Simulation summary

When Ti2FeS4 (space group C2/m) is calculated with AM05, the density of states within about 0.2 eV of the Fermi level is 0.545 states/eV per atom. When a nanosheet of ReMoS4 (biaxial strain ε∥ = -0.8%) is calculated with r²SCAN (remark: doubtful: the average over energy may be far from the value at the Fermi level itself, and can even change the other way), the density of states within about 0.2 eV of the Fermi level is 0.492 states/eV per atom. When orthorhombic PtSi (space group Pnma) (uniaxially strained by +2% along [010]) is calculated with PBEsol, the density of states within about 0.2 eV of the Fermi level is 0.223 states/eV per atom, the energy relative to the unstrained cell is 3.245 meV/atom and the uniaxial stress, positive in tension is 3.318 GPa. When BiSn2Ni3Cu (space group Cm) is calculated with PBE, the density of states within about 0.2 eV of the Fermi level is 0.575 states/eV per atom. When HfH2 (space group Fm-3m) (on the lattice of TiH2) is calculated with r²SCAN, the density of states within about 0.2 eV of the Fermi level is 0.342 states/eV per atom and the mean Fermi velocity is 3.254 10⁵ m/s. When PtCo (space group Pm-3m) is calculated with PBEsol, the density of states within about 0.2 eV of the Fermi level is 1.711 states/eV per atom, the mean Fermi velocity is 2.299 10⁵ m/s, the spin polarisation near the Fermi level is -81.76 % and the largest spin moment on one atom is 1.886 μB. When PtCo (CuAuI type, P4/mmm) is measured, the ordered moment is 1.6 μB (for Co, atomically ordered). When ZrNbN2 (space group P4/mmm) (in the HfZrN2 lattice) is calculated with PBEsol (remark: doubtful: the k-mesh, or the interpolation on it, may be too coarse), the density of states within about 0.2 eV of the Fermi level is 0.470 states/eV per atom and the mean Fermi velocity is 7.865 10⁵ m/s. When CoLaO3 (space group Imma) is calculated with r²SCAN, the density of states within about 0.2 eV of the Fermi level is 0.098 states/eV per atom, the spin polarisation near the Fermi level is 93.65 % and the largest spin moment on one atom is 1.902 μB. We ran r²SCAN+rVV10 on MoTiSe2Te2 (space group P-6m2) (in the WMoSe2Te2 lattice) and found that its density of states within about 0.2 eV of the Fermi level is 0.399 states/eV per atom. When AgW (space group Cmmm) is calculated with LDA, the density of states within about 0.2 eV of the Fermi level is 0.617 states/eV per atom and the mean Fermi velocity is 5.992 10⁵ m/s. We ran r²SCAN on Bi5Pb (space group P-62m) (P = 4.5 GPa) (remark: doubtful) and found that its density of states within about 0.2 eV of the Fermi level is 0.512 states/eV per atom. When GeSiP2 (space group Cm) (under biaxial strain of +1.5% in the (010) plane) is calculated with PBEsol, the density of states within about 0.2 eV of the Fermi level is 0.199 states/eV per atom, the mean Fermi velocity is 12.87 10⁵ m/s, the energy relative to the unstrained cell is 4.734 meV/atom and the mean in-plane stress, positive in tension is 3.072 GPa.